First-principles data

Q: What does r2SCAN meta-GGA give for monoclinic MgWO4 (+0.8% biaxial strain parallel to (001))?
A: The static dielectric constant ε_0 is 13.
As measured, unstrained MgWO4 (P2/c) has a static permittivity of 18 (298 K, eps22 component, 5-500 kHz).

Q: What does r2SCAN meta-GGA give for La2LuAlS6 in R3?
A: The static dielectric constant ε_0 is 20.

Q: What does DFT (PBEsol) give for the scandium indium gallium nitride Sc3In2GaN6 in P3m1 (shear strain of +3.38% between the [1-100] and [0001] directions) (remark: doubtful)?
A: The static dielectric constant ε_0 is 13.

Task: estimate the r2SCAN meta-GGA result for SiO2 in I-42d (+2% axial strain in the [110] direction).
Answer: static dielectric constant ε_0 4
In the lab, unstrained SiO2 (amorphous, silica glass) shows a static permittivity of 3.8 (298 K).